Calculated properties

DFT-PBEsol predicts that wurtzite BN ([11-20] axis strained uniaxially by +3%) has a mean strain normal to the load axis of -0.291 %.